Simulation summary

With r2SCAN+U, we obtain for F6NaV2 (space group Pmn21) a highest magnetic moment on any atom of 2.11 μB, a saturation magnetisation μ_0M_s of 0.51 T and a FM stabilisation energy against the most favourable competing order of 7.7 meV per magnetic atom.